First-principles data

* Zn2TiSnN4 [Pmn21]: r2SCAN+rVV10 cell volume per atom 12.6 Å^3/atom
* K<sub>2</sub>MgAu<sub>9</sub> [#53]: DFT (r2SCAN) cell volume per atom 21.5 Å^3/atom